Calculated properties

Ni₅Pt₂Co₂ (space group C2/m, #12)
functional: DFT (LDA)
magnetic moment per atom: 0.83 Bohr magnetons per atom

RbCrSe2 (space group R3m), (11-20) surface, 7.6 Å film
functional: DFT-r2SCAN
magnetic moment per atom: 0.75 Bohr magnetons per atom

AlRhFeHf, (110)-oriented slab, thickness ≈ 9 Å, Tl substituted for the outermost Al
functional: DFT-HSE06
magnetic moment per atom: 0.26 Bohr magnetons per atom

Ag₂ZrHf, (110)-oriented slab, thickness ≈ 7 Å, Ti substituted for the outermost Zr
functional: DFT-HSE06
magnetic moment per atom: 0.34 Bohr magnetons per atom

Ca2NiWO6 (space group P21/c), (010) surface, 11.0 Å film
functional: DFT-PBEsol
magnetic moment per atom: 0.20 Bohr magnetons per atom

rock salt neptunium monoselenide(110), slab thickness = 10.1 Å
functional: DFT-r2SCAN
remark: doubtful: the cell isn't fully relaxed
magnetic moment per atom: 2.30 Bohr magnetons per atom

CuNi₃Fe₂ (space group P4/mmm, #123)
functional: DFT-HSE06
magnetic moment per atom: 1.37 Bohr magnetons per atom

Co₃FeGe (space group Cmcm, #63)
functional: optB88-vdW
magnetic moment per atom: 1.33 Bohr magnetons per atom

Mn8Fe3NiAs4 (space group P-43m)
functional: DFT-PBEsol
remark: doubtful
magnetic moment per atom: 0.75 Bohr magnetons per atom

VZnO₃ (space group P1̄, #2)
functional: DFT-HSE06
magnetic moment per atom: 0.20 Bohr magnetons per atom

TlSmS₂ (space group R3̄m, #166)
functional: DFT-r2SCAN
magnetic moment per atom: 1.26 Bohr magnetons per atom

ZnNiCoGe (space group F4̄3m, #216)
functional: r²SCAN+rVV10
magnetic moment per atom: 0.35 Bohr magnetons per atom

MgSc3Fe2 (space group P4/mmm), (101) surface, 11.9 Å film
functional: HSE12s
magnetic moment per atom: 0.67 Bohr magnetons per atom

Ni₄Co(110) (space group I4/m, #87), slab thickness = 7.8 Å
functional: DFT-r2SCAN
magnetic moment per atom: 1.00 Bohr magnetons per atom

Cu₆Ni₃CoPt₂ (space group Cm, #8)
functional: DFT-r2SCAN
magnetic moment per atom: 0.28 Bohr magnetons per atom

NdRbS₂ (space group R3̄m, #166)
functional: EV93
magnetic moment per atom: 0.75 Bohr magnetons per atom

AuAgPd₄Cr₂ (space group I4/mmm, #139)
functional: optB88-vdW
magnetic moment per atom: 0.90 Bohr magnetons per atom

NiPdPtFe(112̄0) (space group R3m, #160), slab thickness = 5.3 Å
functional: DFT-PBEsol
magnetic moment per atom: 1.11 Bohr magnetons per atom

InCrO3 (space group Pnma), (100) surface, 10.7 Å film
functional: vdW-DF2
remark: not the ground state
magnetic moment per atom: 0.60 Bohr magnetons per atom

Ir₃CoTi₄ (space group Cmmm, #65)
functional: DFT-HSE06
magnetic moment per atom: 0.27 Bohr magnetons per atom

Mn₂PAs(010) (space group Pmn2₁, #31), slab thickness = 10.6 Å
functional: DFT-HSE06
magnetic moment per atom: 1.49 Bohr magnetons per atom

WMoCr₄S₄Se₈ (space group Cm, #8)
functional: r²SCAN+rVV10
magnetic moment per atom: 0.44 Bohr magnetons per atom

PtMnF₆(101̄0) (space group R3̄, #148), slab thickness = 6.0 Å
functional: DFT-PBEsol
remark: not the ground state
magnetic moment per atom: 0.50 Bohr magnetons per atom

PdFeOTe (space group P4/nmm), (101) surface, 10.5 Å film
functional: BEEF-vdW
remark: doubtful: the cells may differ in a second way, such as a distortion that only some of them made, so their differences needn't come from the stated change
magnetic moment per atom: 0.82 Bohr magnetons per atom

Ni₂DyGe₂ (space group I4/mmm, #139)
functional: HSE12
magnetic moment per atom: 1.04 Bohr magnetons per atom

Mn₂ZrB₂(100) (space group I4/mmm, #139), slab thickness = 8.4 Å
functional: DFT-PBEsol
magnetic moment per atom: 0.56 Bohr magnetons per atom

MnCo2 (space group Cmcm), (001) surface, 7.8 Å film
functional: vdW-DF2
magnetic moment per atom: 0.34 Bohr magnetons per atom

Co₂CeGe₂ (space group I4/mmm, #139)
functional: DFT-HSE06
magnetic moment per atom: 0.16 Bohr magnetons per atom

NbTiO₄(100) (space group Pmma, #51), slab thickness = 5.8 Å
functional: DFT-HSE06
magnetic moment per atom: 0.06 Bohr magnetons per atom

Pt₆Rh₃CoLa₂ (space group C2/m, #12)
functional: DFT-r2SCAN
remark: not the ground state
magnetic moment per atom: 0.16 Bohr magnetons per atom

PdCoSi(100) (space group P4/nmm, #129), slab thickness = 10.5 Å
functional: DFT-r2SCAN
magnetic moment per atom: 0.11 Bohr magnetons per atom

MnGaB (space group Cmmm), (110) surface, 11.1 Å film
functional: HISS
magnetic moment per atom: 0.93 Bohr magnetons per atom